Computed values

compound; system; method; H–In distance for the bond formed in the reaction, in the product [Å]
otherwise H-terminated InN(0001); "reaction C2H5* → H* + C2H4(g) (β-hydride elimination; the group's β H atom goes to the In atom that bore the alkyl) at two neighbouring top atoms (In-C2H5 and In-H), H on 3 of every 4 surface atoms, 1.30 nm² slab cell"; r²SCAN+rVV10; 1.73